Within DFT (r2SCAN), NpIr2Si2 (P4/nmm, no. 129) is found to have a volumetric mass density of 13.32 g/cm3, a cohesive energy (E_coh) of 6.62 eV per atom and a density of states at the Fermi level of 0.494 per eV per atom. Within DFT (r2SCAN), Sr2AsI (R-3m) is found to have a clamped-ion permittivity ε_∞ computed with the r2SCAN functional of 5.27. Fe3Br5F2 (C2/m, no. 12) was studied in r²SCAN+U+rVV10, where its magnetic moment per atom equals 0.0 μB/atom. Within hybrid DFT (HSE06), K2Pb2BiSb (P3m1) is found to have a theoretical electronic band gap of 0.5 eV. lead tungstate (PbWO4) (I4_1/amd, no. 141) was studied in DFT (r2SCAN), where its magnetic moment per atom equals 0.0 μB/atom. Within PBEsol against the same mixture, trititanium pentoxide (Ti3O5) (C2/m, no. 12) (compare: mixture) is found to have an E(compound) − E(competing-phase mixture) in PBEsol of 0.0 meV atom⁻¹. Gd4PdSb4 (R3m, no. 160) was studied in DFT (r2SCAN), where its formation energy from the elements equals -1.3 eV per atom. Ca7Ni8Zn6Ge8 (Fm-3m) was studied in DFT (r2SCAN), where its magnetic moment per atom equals 0.0 μB/atom. zinc-blende cobalt(II) oxide was studied in hybrid DFT (HSE06), where its E_g^HSE06 equals 2.36 eV. Within DFT (r2SCAN), Y2Be2O5 (Pc, no. 7) is found to have a volumetric mass density of 4.67 g/cm3, an energy above the convex hull of competing phases of 204 meV atom⁻¹ and a cohesive energy (E_coh) of 6.61 eV per atom. Within r²SCAN+rVV10, Mn5Sb3O16 (P-1) is found to have a magnetic moment per atom of 0.8 μB/atom. Within r²SCAN+U, with Eu²⁺ and U = 5 eV, Eu3PI3 (Cc, no. 9) is found to have a lowest-lying empty 4f level position calculated with r2SCAN + Hubbard U of 9.2 eV and an uppermost filled 4f level position calculated with r2SCAN + Hubbard U of -1.2 eV. Within DFT (r2SCAN), Fe2CuAl5 (Pnnm, no. 58) is found to have a magnetic moment per atom of 0.2 μB/atom. Ba2VO(PO4)2·H2O (Cm, no. 8) was studied in r²SCAN+U, where its magnetic moment per atom equals 0.0 μB/atom. Within r²SCAN+U, PuVO4 (I4_1/a, no. 88) is found to have a volumetric mass density of 7.87 g/cm3. Within DFT (PBE), CrCoAs (P-62m, no. 189) is found to have a highest magnetic moment on any atom of 2.59 μ_B, a net magnetization of 0.31 T, an unsigned degree of spin polarisation at E_F of 7 % and a min(E_non-FM) − E_FM of -57 meV per magnetic atom. Within r²SCAN+rVV10 fit to orders, mean field, CsOsCl6 (R-3, no. 148) (transition: Néel) is found to have a mean-field Néel temperature T_N from energy mapping of 120 K. Within DFT (r2SCAN), V3GeC (Cmcm, no. 63) is found to have a volumetric mass density of 6.63 g/cm3, an energy above the convex hull of competing phases of -16 meV atom⁻¹, a cohesive energy (E_coh) of 5.64 eV per atom and a density of states at the Fermi level of 0.55 per eV per atom. Within r²SCAN+rVV10, BaAl2SiS6 (P1, no. 1) is found to have a cell volume per atom of 23 Å^3/atom. cubic rubidium hexafluorogermanate was studied in DFT (r2SCAN), where its theoretical E_g^dir equals 7.35 eV. Within r²SCAN+rVV10, ReTe2Cl12 (P-1, no. 2) is found to have a highest magnetic moment on any atom of 1.75 μ_B, a net magnetization of 0.00 T and a min(E_non-FM) − E_FM of -9 meV per magnetic atom. Within r²SCAN+U, Li3Mn2NbO6 (C2/m, no. 12) is found to have a cell volume per atom of 10 Å^3/atom. Within r²SCAN+rVV10, CaSnO2(OH)2 (P2_1/c, no. 14) is found to have a modulus of rigidity of 67 GPa and a Young's modulus of 171 GPa. Within DFT (r2SCAN), CeThN3 (R-3m) is found to have a cell volume per atom of 16 Å^3/atom.